First-principles data

DFT-r2SCAN predicts that Sr2IrZn(11-20) surface [R3m] (6.5 Å film) has a density of states within about 0.2 eV of the Fermi level of 0.682 states/eV per atom.
DFT-HSE06 predicts that Mg at the Sn position (next to 4 Si) in Si2GeSn [P1] (1 in 8) (remark: doubtful: it includes the strain energy of another functional's geometry) has a substitution energy of 1.15 eV.
PBE0 predicts that Fe3In2Si3 [P-1] has a calculated band gap of 1.45 eV.
DFT-HSE06 gives neutral antisite Cu on the Zn sublattice (13-fold site) in Au2CuZn4 [R-3m] (28-atom cell, from the pure elements) (remark: doubtful: it includes the strain energy of another functional's geometry) a defect formation energy of 0.28 eV.
MACE-MPA-0 (machine-learned potential) gives Sc at the Mo position (site 1 of 2) in TiMo2VS8 [P3m1] (1 in 6) (remark: doubtful: it includes the strain energy of another functional's geometry) a substitution energy of -0.43 eV.
MACE-MPA-0 (machine-learned potential) predicts that TiCo5 [Cmmm] has a shear modulus (Hill average) of 80.47 GPa, a Young's modulus (Hill average) of 208.7 GPa, a Poisson's ratio (Hill average) of 0.297, a longitudinal speed of sound in a polycrystal of 5.825 km/s, a transverse speed of sound in a polycrystal of 3.132 km/s and an elastic Debye temperature of 460.5 K.
DFT-PBEsol gives SrPdZnGa2(100) surface [I-4m2] (4.4 Å film) a work function of 3.44 eV.
DFT-PBEsol gives Y3Sn7(100) surface [Cmmm] (6.5 Å film) a work function of 3.90 eV.
MS-PBEl gives Ti at the Au position in AuIn2 [Fm-3m] (1 in 8) (remark: doubtful: it includes the strain energy of another functional's geometry) a substitution energy of 1.84 eV.
HISS gives a thin (0001)-oriented layer of Rh2Ni3 (about 10 Å thick ({111} on the underlying cubic axes), with Cu for the outermost Ni) a density of states within about 0.2 eV of the Fermi level of 0.321 states/eV per atom, a spin polarisation near the Fermi level of -5.70 % and a largest spin moment on one atom of 1.304 μB.
DFT-r2SCAN gives Rb2TeCl2Br4 [I4/m] a lattice constant a of 7.624 Å, a lattice constant c of 10.54 Å, a density of 3.736 g/cm³, a mean distance to the nearest neighbour of 2.883 Å and a shortest distance between two atoms of 2.549 Å.
DFT-r2SCAN gives Lu5ScZn5Si [Cmm2] a density of states within about 0.4 eV of the Fermi level of 0.574 states/eV per atom and an energy of mixing from Sc6Zn5Si and Lu6Zn5Si in the Cmmm structure of 5.937 meV/atom.
GFN1-xTB (tight binding) gives Ir at the Nb position in Nb3S4 [P63/m] (1 in 12) a density of states within about 0.4 eV of the Fermi level of 0.956 states/eV per atom.
DFT-PBEsol predicts that BeGeN2(110) surface [I-42d] (7.4 Å film) has a surface energy of 2.29 J/m².
DFT-PBEsol gives Re at the Ta position in beta-lithium orthotantalate [C2/c] (1 in 4) (remark: doubtful: differences from other cells or methods may come from unequal k-meshes, smearings or other settings) a largest spin moment on one atom of 0.936 μB.
r2SCAN+SOC gives TiTaMo2 [Cmcm] a density of states within about 0.2 eV of the Fermi level of 1.240 states/eV per atom.